We ran GGA-PBEsol on GaFe$_6$Sb (space group P$\bar{6}$m2, hexagonal) (antiferromagnetic order between adjacent (0001) planes) and found that its calculated band gap is 0.00 eV. We ran rev-vdW-DF2 on a sheet of PtS2 and found that its calculated band gap is 1.81 eV.